DFT results

Compound  Symmetry  System  Method  Result
ZrIrLiAl  F-43m  -  mBEEF  mean density of states in a window of roughly ±0.2 eV centred on EF 0.925 states/eV per atom; mean carrier speed at the Fermi energy 2.519 10⁵ m/s
SrNiCuGa  R3m, #160  -  DFT (r2SCAN)  mean density of states in a window of roughly ±0.2 eV centred on EF 0.508 states/eV per atom; mean carrier speed at the Fermi energy 5.766 10⁵ m/s; direction-averaged Drude plasma frequency 5.566 eV; ħω_p,ab 6.535 eV; Drude plasma energy ħω_p along the c axis 2.744 eV; orientation-averaged ρλ product 11.42 10⁻¹⁶ Ω m²
Ti₂Ru₄RhAl₃  P4mm, #99  -  DFT (LDA)  mean density of states in a window of roughly ±0.2 eV centred on EF 0.482 states/eV per atom
AgSi  P2₁/m, #11  -  r²SCAN+D3(BJ)  mean density of states in a window of roughly ±0.2 eV centred on EF 0.231 states/eV per atom; mean carrier speed at the Fermi energy 9.480 10⁵ m/s
Ru₂Pt₃Ag  P4/mmm, #123  keeping the Ru₂Ni₃Ag lattice  DFT (r2SCAN)  mean density of states in a window of roughly ±0.2 eV centred on EF 1.000 states/eV per atom
PbGe₃Si  Imm2, #44  +1.5% strain applied along the [010] axis  DFT-PBEsol  mean density of states in a window of roughly ±0.2 eV centred on EF 0.114 states/eV per atom; strain energy per atom 1.279 meV atom⁻¹; uniaxial stress (+ tensile, − compressive) 1.042 GPa
TaW₃  P4/mmm, #123  -  OFR2  mean density of states in a window of roughly ±0.2 eV centred on EF 0.359 states/eV per atom; mean carrier speed at the Fermi energy 7.754 10⁵ m/s
CaYNi₂As₂  P-3m1, #164  -  MS2  mean density of states in a window of roughly ±0.2 eV centred on EF 0.362 states/eV per atom
PbSi₂CGe₂  Imm2, #44  -  optB88-vdW  mean density of states in a window of roughly ±0.2 eV centred on EF 0.365 states/eV per atom
B19 TiNi  -  -  r²SCAN+SOC  mean density of states in a window of roughly ±0.2 eV centred on EF 0.820 states/eV per atom
NbWMo₄  Cmmm, #65  -  WC+SOC  mean density of states in a window of roughly ±0.2 eV centred on EF 0.515 states/eV per atom
Al₃Ge  Pm-3m, #221  -  WC  mean density of states in a window of roughly ±0.2 eV centred on EF 0.434 states/eV per atom
Ti₂Cr  Cmcm, #63  +2.4% strain applied along the [010] axis  WC  mean density of states in a window of roughly ±0.2 eV centred on EF 1.539 states/eV per atom
MoPd8  I4/mmm  -  hybrid DFT (HSE06)  mean density of states in a window of roughly ±0.2 eV centred on EF 0.466 states/eV per atom
WRh₂  Cmcm, #63  -  DFT (r2SCAN)  mean density of states in a window of roughly ±0.2 eV centred on EF 0.616 states/eV per atom
A15 Mo3Al  Pm-3n  -  WC  mean density of states in a window of roughly ±0.2 eV centred on EF 0.457 states/eV per atom
HfNi₅  Cmmm, #65  -  PBEsol+SOC  mean density of states in a window of roughly ±0.2 eV centred on EF 1.012 states/eV per atom
PdCoIn₂  Fm-3m, #225  -  DFT (r2SCAN)  mean density of states in a window of roughly ±0.2 eV centred on EF 0.261 states/eV per atom; mean carrier speed at the Fermi energy 9.128 10⁵ m/s; spin polarization near EF -4.47 %; maximum local spin moment 1.649 Bohr magnetons
ScTe  P6₃/mmc, #194  biaxial ε∥ = +0.8%, (0001) plane  hybrid DFT (HSE06)  mean density of states in a window of roughly ±0.2 eV centred on EF 0.426 states/eV per atom; strain energy per atom 0.789 meV atom⁻¹; direction-averaged in-plane stress σip (positive for tension) 0.643 GPa
BaNiSn₃  I4mm, #107  keeping the SrNiSn₃ lattice  HISS+SOC  mean density of states in a window of roughly ±0.2 eV centred on EF 0.280 states/eV per atom
RuRh₃Ga₄  P4/mmm, #123  -  rMS-RPBEl  mean density of states in a window of roughly ±0.2 eV centred on EF 0.251 states/eV per atom
BaInAlGe2  P3m1  -  DFT-PBEsol  mean density of states in a window of roughly ±0.2 eV centred on EF 0.139 states/eV per atom; Voigt–Reuss–Hill shear modulus 25.32 GPa; Hill-averaged Young's modulus 65.09 GPa; elastic tensor component C11 96.63 GPa; elastic tensor component C12 28.99 GPa; elastic tensor component C13 28.92 GPa
Rh₂CuGe  Fm-3m, #225  -  hybrid DFT (HSE06)  mean density of states in a window of roughly ±0.2 eV centred on EF 0.257 states/eV per atom; mean carrier speed at the Fermi energy 8.203 10⁵ m/s
CoNi₂Ga  P4/mmm, #123  -3% strain along [001], no Poisson relaxation  WC  mean density of states in a window of roughly ±0.2 eV centred on EF 1.194 states/eV per atom; mean carrier speed at the Fermi energy 1.910 10⁵ m/s; spin polarization near EF -72.49 %; maximum local spin moment 1.313 Bohr magnetons
TaNi₂Si₂  I4/mmm, #139  -  DFT-PBEsol  mean density of states in a window of roughly ±0.2 eV centred on EF 0.480 states/eV per atom; Voigt–Reuss–Hill shear modulus 83.19 GPa; Hill-averaged Young's modulus 221.4 GPa; elastic tensor component C11 282.2 GPa; elastic tensor component C12 187.8 GPa; elastic tensor component C13 171.8 GPa
GeSi  Iba2  -  DFT-PBEsol  mean density of states in a window of roughly ±0.2 eV centred on EF 0.182 states/eV per atom
PbGe5Si2  Pmm2  -  SCAN  mean density of states in a window of roughly ±0.2 eV centred on EF 0.021 states/eV per atom
La₂AsSe  P4/mmm, #123  -  hybrid DFT (HSE06)  mean density of states in a window of roughly ±0.2 eV centred on EF 0.286 states/eV per atom; mean carrier speed at the Fermi energy 8.825 10⁵ m/s
Hg₄STe₃  R3m, #160  keeping the Cd₄STe₃ lattice  hybrid DFT (HSE06)  mean density of states in a window of roughly ±0.2 eV centred on EF 0.032 states/eV per atom
V2Te  I4/mmm  -  DFT (LDA)  mean density of states in a window of roughly ±0.2 eV centred on EF 1.280 states/eV per atom; mean carrier speed at the Fermi energy 2.778 10⁵ m/s
HfZr3Ge2N2  P3m1  on the lattice of HfZr3Sn2N2  r²SCAN+rVV10  mean density of states in a window of roughly ±0.2 eV centred on EF 0.410 states/eV per atom
ZrCoNiSi2  I-4m2  -2% uniaxial strain along [001]  DFT (r2SCAN)  mean density of states in a window of roughly ±0.2 eV centred on EF 0.366 states/eV per atom; spin polarization near EF 8.77 %; maximum local spin moment 1.011 Bohr magnetons; strain energy per atom 3.802 meV atom⁻¹; uniaxial stress (+ tensile, − compressive) -4.600 GPa